First-principles data

monoclinic Au₃Ag₂Pd (space group P2₁/m) was studied in r2SCAN, where its Pd 4d PDOS at EF (states/eV/Pd atom) equals 0.30, its Ag 4d PDOS at EF (states/eV/Ag atom) equals 0.049 and its Au 5d PDOS at EF (states/eV/Au atom) equals 0.080. tetragonal AuCoCaP (space group P4/nmm) was studied in r2SCAN, where its 3d-projected electron count per Co site in the occupied bands equals 8.0, its centre of gravity of the occupied Co 3d states with respect to the Fermi energy equals -2.24 eV, its 5d-projected electron count per Au site in the occupied bands equals 9.8, its centre of gravity of the occupied Au 5d states with respect to the Fermi energy equals -4.65 eV, its 3p-projected electron count per P site in the occupied bands equals 4.1 and its centre of gravity of the occupied P 3p states with respect to the Fermi energy equals -4.31 eV. tetragonal Yb₂Rb₂SbAs (space group P4mm) was studied in r²SCAN+rVV10 shifted to the HSE06 gap, where its theoretical E_onset − Eg equals 0.14 eV, its direct absorption onset at α = 10 μm⁻¹ equals 1.85 eV, its direct absorption coefficient at 589 nm equals 14 per μm and its maximum theoretical PV efficiency for a 0.5-micrometer-thick absorber (direct absorption only) equals 26.5 %. Within r²SCAN+rVV10, C16H16Au2Cl4CuN10 (space group C2/m) is found to have an E_hull of 392 meV atom⁻¹, a cohesion energy of 4.57 eV atom⁻¹, a theoretical density of 2.45 g/cm³ and an E_form (SOC) of 0.035 eV atom⁻¹. Within r²SCAN+rVV10, Mg3Ge2O5(OH)4 (space group P31m) is found to have a magnesium electric field gradient (Vzz) of 0.85 ×10²¹ V/m², a η of the EFG at Mg of 0.33, an absolute value of eQV_zz/h at the magnesium nucleus of 4.07 MHz, a highest Mg NQR frequency of 1.20 MHz, a germanium electric field gradient (Vzz) of -6.09 ×10²¹ V/m² and a η of the EFG at Ge of 0.00. Within r²SCAN+rVV10, monoclinic C₈H₁₄ClNO (space group P2₁) is found to have a slope of Eg versus pressure of -68.9 meV/GPa, a theoretical band gap volume deformation potential of 0.95 eV, a theoretical dE_g^dir/d ln V of 0.89 eV and a bulk modulus −V(∂P/∂V) of 13.7 GPa. Within r2SCAN, tetragonal Mn₅CrV₄ (space group P4/mmm) is found to have a dip position in the reflection spectrum of 470 nm and a reflectance R(λ_dip) of 45 %. Within r2SCAN, tetragonal Al₄Au₃Ac₂Ge (space group P4̄m2) is found to have a nearest-neighbour bond length d(Au–Al) of 2.57 Å, a nearest-neighbour bond length d(Al–Ge) of 2.64 Å and a nearest-neighbour bond length d(Ac–Al) of 3.45 Å. Within r²SCAN+rVV10 shifted to the HSE06 gap, orthorhombic In₂CaSe₄ (space group Cmcm) is found to have a theoretical E_onset − Eg of 0.39 eV, a direct absorption onset at α = 10 μm⁻¹ of 2.30 eV, a direct absorption coefficient at 589 nm of 9.1 per μm and a maximum theoretical PV efficiency for a 0.5-micrometer-thick absorber (direct absorption only) of 19.9 %. BaCuSi2O6 (space group I41/acd) was studied in HSE06, where its theoretical lowest direct bandgap equals 4.25 eV. trigonal HgBiTeI (space group P3m1) was studied in r2SCAN, where its r²SCAN bandgap excluding SOC equals 1.42 eV. Within r²SCAN+rVV10, monoclinic RuHgF₅ (space group C2/c) is found to have a V/N of 13.3 Å^3/atom.